Computed values

Compound	Space group	Functional	Average volume per atom [Å³/atom]
Ta₂GaC	#166	r²SCAN	14.4